Calculations on an O atom (bonded to 1 In and 2 Ga; 3.20 Å from the defect) at an O vacancy (charge +2; the missing O was bonded to 3 In; nearest metals In at 1.9 Å, In at 2.3 Å, In at 2.3 Å, Ga at 3.0 Å and Ga at 3.5 Å) in a-InGaZnO₄ obtained at a quenching rate of 3 K ps⁻¹ with r2SCAN meta-GGA (remark: such values missed their lab check; a learned potential made the glass) yield a ¹⁷O quadrupole coupling constant (C_Q) of 5.12 MHz and an asymmetry parameter η of the electric field gradient tensor of 0.41. With LAK + Boltzmann transport with a constant relaxation time, we obtain for the Ba-Zn compound BaZn₅ (Cmcm) (crystal structure from r²SCAN, lattice constants ordered c < b < a) (remark: the same calculation in r2SCAN missed its lab check on Hall coefficients for a constant mean free path) a normal Hall coefficient at 295 K (low field along a, negative for n-type conduction) of 5.23 ×10⁻¹⁰ m³/C, an ordinary RH at 295 K (H ∥ b, low-field limit, negative if electron-like) of 1.87 ×10⁻¹⁰ m³/C, a weak-field ordinary Hall constant at 295 K for a c-axis field (positive if hole-like) of -2.94 ×10⁻¹⁰ m³/C and a direction-averaged ordinary low-field Hall coefficient RH at 295 K (negative for electrons) of 1.39 ×10⁻¹⁰ m³/C. Calculations on the band of the antisymmetric Al-F stretch of F bonded to two Al (mixed with the skeletal bend at Al bonded to three F and three O; the higher in wavenumber of 2 such; one mode per cell) on fluorinated α-Al2O3(0001), with 15.3 bridging F per nm² (1.4 nm² cell) with DFT (PBEsol) (remark: not checked against measurements; rough, from few k-points) yield an integrated IR absorption intensity per cell, summed over both in-plane polarisations of 0.0 km/mol. Calculations on bond scission in a free ZrF₄(CO) molecule to form ZrF₄ and CO with ωB97M-V//ωB97X-D3(BJ) (remark: not checked against measurements) yield a BDE(0 K) of 0.27 eV. Calculations on the reaction O-H* + HfCp(OMe)3 → O-Hf(C5H5)(OMe)2* + MeOH (HfCp(OMe)3 = (cyclopentadienyl)trimethoxohafnium) on a-HfO₂ slab with 6.7 surface OH per nm² (A = 1.19 nm² per cell) with ωB97M-V//r2SCAN+rVV10 (remark: r2SCAN+rVV10 missed its lab check on barriers; one patch of a glass that a learned potential made) yield an activation energy Ea referenced to the adsorbed state of 0.97 eV and an ETS − E(separated reactants) of -2.05 eV. With rev-vdW-DF2, we obtain for the CH₃C(C)CC(CH₃)CHO* + O* → CH₃C(C)CC(CH₃)CO* + OH* step on the (101̄1) surface of Ru (remark: not checked against measurements) an energy of reaction with all species adsorbed separately of 0.09 eV. With transition-state theory on RPBE//r2SCAN+rVV10, we obtain for the reaction O-AlMeCl* + H2O → O-AlCl(OH)* + CH4 (co-reactant's ligand exchange; following O-H* + AlMe2Cl → O-AlMeCl* + CH4; the grafted Al is bonded to one O and one OH of the surface) on silanol-terminated SiO₂(101) in the α-cristobalite structure, αOH = 4.9 OH/nm² (single silanols only) (A = 1.63 nm² per surface cell) (remark: r2SCAN+rVV10 missed its lab check on barriers) a base-10 logarithm of the per-site rate (s⁻¹, per free site) of barrier crossing from the gas at 1 Torr and 200 °C of -2.5, a base-10 logarithm of the per-site rate (s⁻¹, per free site) of barrier crossing from the gas at 1 Torr and 300 °C of -1.9, a base-10 logarithm of the per-site rate (s⁻¹, per free site) of barrier crossing from the gas at 1 Torr and 400 °C of -1.5, a log10 of the rate constant in s⁻¹ from the adsorbed state at 100 °C of -2.5, a log10 of the rate constant in s⁻¹ from the adsorbed state at 200 °C of 0.5 and a log10 of the rate constant in s⁻¹ from the adsorbed state at 300 °C of 2.4. With rev-vdW-DF2 + harmonic transition-state theory, we obtain for H diffusion in tetragonal MoSi₂ from the subsurface toward the Si-terminated (112) facet (the most weakly bound atom of an adsorbed layer of 9.7 H atoms/nm² (8 per cell), with the others left on the surface, from its most stable site 2.15 to 4.3 Å deep to that up to 2.15 Å deep, no tunneling) (remark: not checked against measurements; a lower minimum on the inner side makes the barrier from there higher) a rate constant at 200 °C expressed as log₁₀(k/s⁻¹) of 11.4, a rate constant at 300 °C expressed as log₁₀(k/s⁻¹) of 11.8 and a rate constant at 400 °C expressed as log₁₀(k/s⁻¹) of 12.0. Calculations on the Bi_C defect in 3C-SiC (F4̄3m) (charge state +1, free-carrier scattering neglected, defect concentration 1 × 10²⁰ cm⁻³) with HSE06 (partly with r2SCAN force constants) + T-matrix and Boltzmann transport (remark: the same calculation in r2SCAN missed its lab check on dopants that give free carriers; the defect's scattering is probably a little low) yield a lattice thermal conductivity at room temperature with defect scattering from force-constant changes only of 314 W/(m·K). Calculations on the reaction [C4H9S]* + AlMe2(OiPr) → Me* + [C4H9S]AlMe(OiPr) (AlMe2(OiPr) = isopropoxodimethylaluminium) at a full inhibitor layer of butanethiol (bound by BuSH → C4H9S* + ½ H2; 6.1 per nm²), less one molecule per cell, on pristine Cu(111) (supercell area 1.48 nm², p_gas = 10 Pa) with transition-state theory on optB88-vdW//r2SCAN+rVV10 (remark: not checked against measurements; the separated products may be too high; with estimated vibrations) yield an Ea,des of the gaseous product at 250 °C (Arrhenius) of 1.13 eV and a log10 of the rate coefficient for desorption of the gaseous product in s⁻¹ at 250 °C of 8.6. Calculations on the initial uptake of HfCl4 after the inhibitor bis(dimethylamino)dimethylsilane (100 Pa; a layer with a one-molecule gap in each cell wherever it stays, which leaves SiOCH with none) on bare Cu(111) surface versus a methylated amorphous SiO₂ surface used to model SiOCH, with 2.8 Si-CH₃ and 1.4 OH per nm² (partial pressure of the precursor: 10 Pa) with transition-state theory on r2SCAN+rVV10 (no better than guessing on published processes) (remark: this method missed its lab check on sticking probabilities; first steps on ideal surfaces, not a film's selectivity; one patch of a glass that a learned potential made; the limits are for a further step that takes 1 s or no time; the slab may have a lower form; this approach missed its lab check on selectivity) yield a lower bound on the orders of magnitude by which uptake is faster on Cu(111) than on SiOCH at 150 °C of -2.3, a lower bound on the orders of magnitude by which uptake is faster on Cu(111) than on SiOCH at 250 °C of -4.2, a lower bound on the orders of magnitude by which uptake is faster on Cu(111) than on SiOCH at 350 °C of -5.4, an upper limit of the log10 uptake-rate ratio Cu(111)/SiOCH at 150 °C of 0.7, an upper limit of the log10 uptake-rate ratio Cu(111)/SiOCH at 250 °C of 1.4 and an upper limit of the log10 uptake-rate ratio Cu(111)/SiOCH at 350 °C of 1.8. Calculations on a Ga atom (bonded to 4 O; 3.84 Å from the defect) at interstitial H (charge -1; as H on metal; nearest metals Ga at 1.7 Å, Ga at 1.8 Å, Ga at 3.2 Å, Ga at 3.3 Å and Ga at 3.6 Å) in amorphous ternary oxide containing gallium and zinc in a mole ratio of 2 to 1 with r2SCAN meta-GGA (remark: such values missed their lab check; a learned potential made the glass; usually not the lowest form at this charge; includes a lasting rearrangement of the glass) yield a ⁷¹Ga quadrupolar coupling constant C_Q of -26.9 MHz and an asymmetry parameter η of the electric field gradient tensor of 0.78.